First-principles data

Within TASK, a single O vacancy in the near-interface region of an amorphous Al2O3/(-201)-oriented β-Ga2O3 structure (6.0 Å into the β-Ga2O3 from interface 1, at a site bonded to 4 Ga) (remark: one site in one model; a metastable level in HSE06; the same calculation in HSE06 missed its lab check) is found to have a charge transition level (CTL) +2/+1 with the β-Ga2O3 VBM set to zero of 2.77 eV and a charge transition level (CTL) +1/0 with the β-Ga2O3 VBM set to zero of 2.16 eV.